First-principles data

Compound	Symmetry	System	Functional	Result
Hf3ZrSe8	-	sheet, +3% uniaxial strain along a shortest lattice vector	HSE03	electron affinity (EA) 4.92 eV
ordered ReS1.5Se0.5	P-6m2, no. 187	-	optB88-vdW	electronic DOS in a window of about ±0.4 eV centered on the Fermi energy 0.791 states/eV per atom